Calculated properties

According to DFT (r2SCAN), hexagonal C2CoTa4 (P63/mmc) has a shear modulus of 112 GPa and a Young modulus of 291 GPa. According to DFT (r2SCAN), tetragonal SSb4Sc5 (I4/mmm) has a shear modulus of 44 GPa and a Young modulus of 111 GPa.